Q: What does HSE06 on r²SCAN geometries give for rhodium interstitial in amorphous CaMgSi<sub>2</sub>O<sub>6</sub> (charge 0, mean over cells' lowest sites) (remark: not checked against measurements; a learned potential made the glass)?
A: The solution energy relative to a free rhodium atom is -1.76 eV.